DFT results

[PBEsol] GaZnScCa, (110) thin film, ~7 Å thick: work function Φ = 3.58 eV